Simulation summary

- orthorhombic lanthanum yttrium oxide (110): r²SCAN E_surf 1.32 J/m²
- CrTh₂N₄ (101) [I4/mmm], treated as non-magnetic: GGA-PBEsol E_surf 1.58 J/m²
- ZrRuSe (100) [F4̄3m]: r²SCAN E_surf 1.56 J/m²
- SrSc12S19 [P63/mmc], (11-22) surface: r²SCAN E_surf 0.74 J/m²
- TaNiB [Cmcm], (170) surface, no spin: r²SCAN E_surf 3.25 J/m²
- SrTmCuFeO5 [P4mm], (110) surface: r2SCAN+U E_surf 2.35 J/m²
- Na2CdZnBr4 [I-42m], (301) surface: r²SCAN E_surf 0.06 J/m²
- Na₃Sr₅Nb₄V₄O₂₄ (111̄) [C2]: r²SCAN E_surf 1.19 J/m²